Formula & Symmetry & Method & Total magnetic moment per atom [μB/atom] \\
\hline
Ba3Ge2O7 & I4/mmm & DFT-r2SCAN & 0.00 \\
Be1 Cu2 Ge1 S4 & I-4 & DFT-HSE06 & 0.00 \\
Cs$_{2}$In$_{7}$Sb (cesium indium antimonide) & P4mm & r2SCAN+rVV10 & 0.00 \\
YCuW2O8 & P2/c & DFT-HSE06 & 0.00 \\